Calculated properties

1. Co<sub>2</sub>Sn<sub>3</sub> in #194: GGA-PBEsol bulk modulus B 119 GPa
2. MgZr<sub>2</sub>N in #160: PET-MAD-S 1.6 (machine-learned potential) bulk modulus B 95 GPa